Calculated properties

AgScS2 (space group P3m1, trigonal) by SevenNet-0+D3(BJ) (machine-learned potential) → elastic constant C11 84.43 GPa, elastic constant C12 54.79 GPa, elastic constant C13 58.00 GPa, elastic constant C33 113.0 GPa, elastic constant C44 -15.55 GPa
GaPt2Fe (space group I4/mmm, tetragonal), (100) facet, 7.8 Å thick film by PBEsol → density of states within about 0.2 eV of the Fermi level 0.841 states/eV per atom, largest spin moment on one atom 3.144 μB
BiSbSe2Te (space group R3m, rhombohedral), 2D sheet, 2-layer slab by HSE06@PBE → ionization potential 5.68 eV
Sn3Y4La2O2 (space group I4/mmm, tetragonal), (101) facet, 4.6 Å thick film by HISS → work function 2.74 eV